First-principles data

formula, case, theory, remark, result
"methylated amorphous SiO2 (a model of SiOCH), with 2.8 Si-CH3 and 1.4 OH per nm²", "reaction [C4H11O3Si]* + Ru(tmm)(CO)3 → [C4H11O3Si]Ru(tmm)(CO)2* + CO (Ru(tmm)(CO)3 = tricarbonyl(trimethylenemethane)ruthenium) at a full inhibitor layer of butyltrihydroxysilane (bound by Si(nBu)(OH)3 → SiC4H11O3* + H*; 2.8 per nm²), 1.45 nm² cell, gas at 10 Pa", transition-state theory on optB88-vdW//r2SCAN+rVV10, not checked against measurements; an unconfirmed saddle; one patch of a glass that a learned potential made; the slab may have a lower form; with estimated vibrations, "Arrhenius parameter Ea for the rate constant from the adsorbed state at 250 °C 1.81 eV; log10(k/s⁻¹) from the adsorbed state at 250 °C -4.4; log10 kr (reverse reaction, kr in s⁻¹) at 250 °C 8.3; log10 γ (γ = reaction probability per collision) at 250 °C -15.1"
TiN(100) (clean surface), "reaction Hf(MeCp)2Me(OMe) → Hf(MeCp)2(OMe)* + Me* (Hf(MeCp)2Me(OMe) = methoxo(methyl)bis(methylcyclopentadienyl)hafnium), A = 1.16 nm², P = 10 Pa", transition-state theory on rev-vdW-DF2//r2SCAN+rVV10, this method missed its lab check on sticking probabilities; a higher saddle may lie on the way; crowded by its periodic images, "Arrhenius parameter Ea for the rate constant from the adsorbed state at 250 °C 0.64 eV; log10(k/s⁻¹) from the adsorbed state at 250 °C 6.3; log10 kr (reverse reaction, kr in s⁻¹) at 250 °C 4.8; log10 of forward reaction events per site per second at 250 °C, disregarding the reverse reaction -0.8"
amorphous InGaZnO4 with 6.9 OH per nm², "reaction O-H* + HfCl4 → O-HfCl3* + HCl at a full inhibitor layer of aniline (bound by aniline + OH* → C6H6N* + H2O; 4.3 per nm²), less one molecule per cell,, 1.16 nm² cell, gas at 10 Pa", transition-state theory on r2SCAN+rVV10, "not checked against measurements; from a constrained structure, not a true saddle; one patch of a glass that a learned potential made; the slab has a lower form; with estimated vibrations", Arrhenius parameter Ea for the rate constant from the adsorbed state at 250 °C 0.97 eV; log10(A / s⁻¹) for the reaction from the adsorbed state at 250 °C 13.1; log10(k/s⁻¹) from the adsorbed state at 250 °C 3.7; log10 γ (γ = reaction probability per collision) at 250 °C -3.1
amorphous HfO2 with 6.7 OH/nm², "reaction O-H* + APTES → O-Si(OEt)2(C3H8N)* + EtOH (APTES = (3-aminopropyl)triethoxysilane), A = 1.19 nm², P = 10 Pa", transition-state theory on HSE06-D3(BJ)//r2SCAN+rVV10, r2SCAN+rVV10 missed its lab check on sticking probabilities; one patch of a glass that a learned potential made; with estimated vibrations, "Arrhenius parameter Ea for the rate constant from the adsorbed state at 250 °C 0.93 eV; log10(k/s⁻¹) from the adsorbed state at 250 °C 2.8; log10 kr (reverse reaction, kr in s⁻¹) at 250 °C 0.9; log10 γ (γ = reaction probability per collision) at 250 °C 0.0"
amorphous Ta2O5 with 4.7 OH per nm², "reaction O-H* + Ru(tmm)(CO)3 → O-Ru(CO)3(tmm·H)* (Ru(tmm)(CO)3 = tricarbonyl(trimethylenemethane)ruthenium) at a full inhibitor layer of acetic acid (bound by AcOH + OH* → C2H3O2* + H2O; 3.9 per nm²), less one molecule per cell,, 1.27 nm² cell, gas at 10 Pa", transition-state theory on ωB97M-V//r2SCAN+rVV10, not checked against measurements; one patch of a glass that a learned potential made; the slab has a lower form; with estimated vibrations, "Arrhenius parameter Ea for the rate constant from the adsorbed state at 250 °C 1.07 eV; log10(k/s⁻¹) from the adsorbed state at 250 °C 2.3; log10 kr (reverse reaction, kr in s⁻¹) at 250 °C 5.9; log10 of forward reaction events per site per second at 250 °C, disregarding the reverse reaction -0.5"
"Cu2O(100) with a bridging OH density of 5.6 nm⁻², as a model of the native oxide on Cu", "reaction [C2H5O]* + MoCl5 → Cl* + [C2H5O]MoCl4 at a full inhibitor layer of ethanol (bound by EtOH + OH* → C2H5O* + H2O; 5.6 per nm²), A = 1.43 nm², P = 10 Pa", transition-state theory on optB88-vdW//r2SCAN+rVV10, "not checked against measurements; from a constrained structure, not a true saddle; the adsorbed precursor is ionized, so this holds only at about one per cell; with estimated vibrations", Arrhenius parameter Ea for the rate constant from the adsorbed state at 400 °C 1.05 eV; log10(k/s⁻¹) from the adsorbed state at 400 °C 5.3
amorphous Al2O3 with 7.2 OH/nm², "reaction O-H* + HfCl4 → O-HfCl3* + HCl at a full inhibitor layer of (dimethylamino)trimethylsilane (bound by SiMe3(NMe2) + H* → SiC3H9* + C2H7N; 2.7 per nm²), less one molecule per cell,, A = 1.11 nm², P = 10 Pa", transition-state theory on r2SCAN+rVV10, not checked against measurements; one patch of a glass that a learned potential made; the slab has a lower form; with estimated vibrations, "Arrhenius parameter Ea for the rate constant from the adsorbed state at 250 °C 0.88 eV; log10(A / s⁻¹) for the reaction from the adsorbed state at 250 °C 13.1; log10(k/s⁻¹) from the adsorbed state at 250 °C 4.7; log10 kr (reverse reaction, kr in s⁻¹) at 250 °C 12.0; log10 γ (γ = reaction probability per collision) at 250 °C 0.0"
"Ru (0001), bare", "reaction [C4H9S]* + RuCp2 → C5H5* + [C4H9S]Ru(C5H5) (RuCp2 = bis(cyclopentadienyl)ruthenium) at a full inhibitor layer of butanethiol (bound by BuSH → C4H9S* + ½ H2; 5.7 per nm²), A = 1.57 nm², P = 10 Pa", transition-state theory on r2SCAN+rVV10, "not checked against measurements; a higher saddle may lie on the way; an inhibitor lifts off the surface, over an unknown barrier; from a constrained structure, not a true saddle; includes a rearrangement of the surface; the top may be a constrained point on the way into the layer; with estimated vibrations", Arrhenius parameter Ea for the rate constant from the adsorbed state at 250 °C 4.00 eV; log10(A / s⁻¹) for the reaction from the adsorbed state at 250 °C 12.1; log10(k/s⁻¹) from the adsorbed state at 250 °C -26.5; log10 γ (γ = reaction probability per collision) at 250 °C -38.9
"OH- and NH-terminated β-Si3N4(0001) (6.0 OH/nm², 6.0 NH/nm²)", "reaction O-H* + Ru(EtCp)2 → O-Ru(EtCp)* + EtCpH (Ru(EtCp)2 = bis(ethylcyclopentadienyl)ruthenium) at a full inhibitor layer of (dimethylamino)trimethylsilane (bound by SiMe3(NMe2) + H* → SiC3H9* + C2H7N; 2.0 per nm²), less one molecule per cell,, A = 1.50 nm², P = 10 Pa", transition-state theory on optB88-vdW//r2SCAN+rVV10, "not checked against measurements; from a constrained structure, not a true saddle; the slab has a lower form; with estimated vibrations", "Arrhenius parameter Ea for the rate constant from the adsorbed state at 250 °C 1.22 eV; log10(k/s⁻¹) from the adsorbed state at 250 °C 1.4; log10 kr (reverse reaction, kr in s⁻¹) at 250 °C 12.1; log10 γ (γ = reaction probability per collision) at 250 °C -11.9"
bare Mo(110), "reaction MoCl5 → MoCl4* + Cl* at a full inhibitor layer of butanal (bound by butanal → C4H7O* + ½ H2; 5.9 per nm²), less one molecule per cell,, 1.54 nm² cell, gas at 10 Pa", transition-state theory on rev-vdW-DF2//r2SCAN+rVV10, "not checked against measurements; each molecule is taken to wait as the bound ion; from a constrained structure, not a true saddle; the adsorbed precursor is ionized, so this holds only at about one per cell; the inhibitors move aside, over an unknown barrier; the top may be a constrained point on the way into the layer; with estimated vibrations", "Arrhenius parameter Ea for the rate constant from the adsorbed state at 400 °C 1.39 eV; log10(k/s⁻¹) from the adsorbed state at 400 °C 2.0; log10 of forward reaction events per site per second at 400 °C, disregarding the reverse reaction -1.4"
a-MoO3 with 4.1 OH/nm² (Mo native oxide model), "reaction O-H* + Ru(acac)2(CO)2 → O-Ru(acac)(CO)2* + Hacac (Ru(acac)2(CO)2 = bis(acetylacetonato)dicarbonylruthenium), A = 1.46 nm², P = 10 Pa", transition-state theory on rev-vdW-DF2//r2SCAN+rVV10, "this method missed its lab check on sticking probabilities; an upper limit; from a constrained structure, not a true saddle; one patch of a glass that a learned potential made; with estimated vibrations", Arrhenius parameter Ea for the rate constant from the adsorbed state at 250 °C 0.80 eV; log10(k/s⁻¹) from the adsorbed state at 250 °C 3.4; log10 γ (γ = reaction probability per collision) at 250 °C -7.1
bare W(110), "reaction Mo(CO)6 → Mo(CO)6* (between the inhibitors) at a full inhibitor layer of butyl(dimethylamino)dimethylsilane (bound by SiMe2(nBu)(NMe2) → SiC8H20N* + ½ H2; 2.0 per nm²), 1.48 nm² cell, gas at 10 Pa", transition-state theory on optB88-vdW//r2SCAN+rVV10, "not checked against measurements; from a constrained structure, not a true saddle; the inhibitors move aside, over an unknown barrier; the top may be a constrained point on the way into the layer; with estimated vibrations", "Arrhenius parameter Ea for the rate constant from the adsorbed state at 250 °C 1.87 eV; log10(k/s⁻¹) from the adsorbed state at 250 °C -7.6; log10 kr (reverse reaction, kr in s⁻¹) at 250 °C -27.0; log10 γ (γ = reaction probability per collision) at 250 °C -18.1"
bare Cu(111), "reaction HfCl4 → HfCl3* + Cl* at a full inhibitor layer of benzotriazole (bound by benzotriazole → C6H4N3* + ½ H2; 4.7 per nm²), less one molecule per cell,, 1.48 nm² cell, gas at 10 Pa", transition-state theory on optB88-vdW//r2SCAN+rVV10, "not checked against measurements; the inhibitors move aside, over an unknown barrier; with estimated vibrations", "Arrhenius parameter Ea for the rate constant from the adsorbed state at 250 °C 1.44 eV; log10(k/s⁻¹) from the adsorbed state at 250 °C -0.7; log10 kr (reverse reaction, kr in s⁻¹) at 250 °C 8.9; log10 of forward reaction events per site per second at 250 °C, disregarding the reverse reaction -1.5"
hydroxylated m-ZrO2(-111) with 4.5 × 10¹⁴ bridging OH/cm², "reaction O-H* + Hf(NMe2)4 → O-Hf(NMe2)3* + HNMe2 (Hf(NMe2)4 = tetrakis(dimethylamido)hafnium) at a full inhibitor layer of trimethoxy(propyl)silane (bound by Si(nPr)(OMe)3 + H* → SiC5H13O2* + CH4O; 2.3 per nm²), A = 1.33 nm², P = 10 Pa", transition-state theory on HSE06-D3(BJ)//r2SCAN+rVV10, "not checked against measurements; from a constrained structure, not a true saddle; with estimated vibrations", Arrhenius parameter Ea for the rate constant from the adsorbed state at 250 °C 3.85 eV; log10(k/s⁻¹) from the adsorbed state at 250 °C -30.0; log10 γ (γ = reaction probability per collision) at 250 °C -42.9
a-WO3 surface (4.1 OH nm⁻²) representing the native oxide of tungsten, "reaction [C4H12NSi]H* + HfCl4 → [C4H12NSi]HfCl3* + HCl at a full inhibitor layer of bis(dimethylamino)dimethylsilane (bound by SiMe2(NMe2)2 + 2 H* → SiC4H13N* + C2H7N; 2.0 per nm²), A = 1.46 nm², P = 10 Pa", transition-state theory on ωB97M-V//r2SCAN+rVV10, "not checked against measurements; from a constrained structure, not a true saddle; one patch of a glass that a learned potential made; other bonds change too; the products lie above the transition state; the reference layer relaxed to a lower form; with estimated vibrations", Arrhenius parameter Ea for the rate constant from the adsorbed state at 250 °C 1.36 eV; log10(k/s⁻¹) from the adsorbed state at 250 °C 0.0; log10 γ (γ = reaction probability per collision) at 250 °C -5.3